Nb2AsS10 in P2_12_12, No. 18 | r2SCAN+rVV10 | average QTAIM atomic volume of Nb 12.2 Å³ | average QTAIM atomic volume of As 14.4 Å³ | average QTAIM atomic volume of S 26.3 Å³
Y3Ga4 in Cmcm, No. 63 | r²SCAN | average QTAIM atomic volume of Y 17.6 Å³ | average QTAIM atomic volume of Ga 25.7 Å³
Ti4C3S in P6_3/mmc, No. 194 | r²SCAN | average QTAIM atomic volume of Ti 8.2 Å³ | average QTAIM atomic volume of C 13.0 Å³ | average QTAIM atomic volume of S 18.5 Å³
Tb3Co4Sn13 in Pm-3n, No. 223 | r²SCAN | average QTAIM atomic volume of Tb 18.1 Å³ | average QTAIM atomic volume of Co 15.2 Å³ | average QTAIM atomic volume of Sn 24.0 Å³
LaWGe3 in P6_3/mmc, No. 194 | r²SCAN | average QTAIM atomic volume of La 20.9 Å³ | average QTAIM atomic volume of W 17.7 Å³ | average QTAIM atomic volume of Ge 20.1 Å³
K3Er3SnS8 in R-3m, No. 166 | r2SCAN+rVV10 | average QTAIM atomic volume of K 21.2 Å³ | average QTAIM atomic volume of Er 14.8 Å³ | average QTAIM atomic volume of Sn 15.0 Å³ | average QTAIM atomic volume of S 32.4 Å³
Ag3CuS2 in I41/amd | r²SCAN | average QTAIM atomic volume of Ag 18.2 Å³ | average QTAIM atomic volume of Cu 14.6 Å³ | average QTAIM atomic volume of S 20.4 Å³
Sr3In2 in C2/c, No. 15 | r²SCAN | average QTAIM atomic volume of Sr 24.8 Å³ | average QTAIM atomic volume of In 55.3 Å³